With r2SCAN meta-GGA, we obtain for Ag5Au3Si2 (space group Cmcm, no. 63) (non-spin-polarized) an atomic volume of 18.1 A^3/atom.
Calculations on MgCoS2 (space group Cm, no. 8) with r2SCAN+rVV10 yield an atomic volume of 17.5 A^3/atom.